ordered Si0.5Ge2.5N4 [Pm]
functional: r2SCAN meta-GGA
remark: doubtful: it includes the strain energy of another functional's geometry
mixing energy relative to Si3N4 and Ge3N4 in the P63/m structure: 12.71 meV/atom

Ge2N4Si [P21/m]
functional: MACE-MPA-0 (machine-learned potential)
mixing energy relative to Si3N4 and Ge3N4 in the P63/m structure: 2.942 meV/atom